{"compound": "Ca3Cd2In", "space_group": "No. 123", "method": "DFT (r2SCAN)", "formation energy [eV per atom]": -0.45}
{"compound": "MgTiH4", "space_group": "No. 166", "method": "DFT (r2SCAN)", "volume [Å³ per atom]": 7.7}